DFT results

* InGaZnO<sub>4</sub> (amorphous), Ga atom (bonded to 4 O; 3.35 Å from the defect) at an O vacancy holding one H (charge -1; as H on metal; the missing O was bonded to 2 In and 1 Zn; nearest metals In at 1.9 Å, Zn at 2.2 Å, In at 2.2 Å, Ga at 3.3 Å and Ga at 3.6 Å): r2SCAN (remark: such values missed their lab check; a learned potential made the glass; it may ionize in a larger cell; metals trap two of the electrons, and in HSE06 such forms are almost never as stable as charge +1; includes a lasting rearrangement of the glass) ⁷¹Ga quadrupolar coupling constant C_Q -11.4 MHz, EFG tensor asymmetry 0.70
* OH-terminated amorphous SiO<sub>2</sub> (4.1 OH nm⁻²), reaction [C4H9O3P]H* + HfI4 → [C4H9O3P]HfI3* + HI at a full inhibitor layer of butylphosphonic acid (bound by BuPO3H2 + OH* → PC4H10O3* + H2O; 3.4 per nm²), simulation cell cross-section 1.45 nm²: optB88-vdW//r2SCAN+rVV10 (remark: not checked against measurements; a chelated product may be lower; one patch of a glass that a learned potential made; the slab has a lower form) ΔE<sub>rxn</sub> (separated reactants → adsorbed products) -1.79 eV, overall reaction energy, separated reactants to separated products -1.15 eV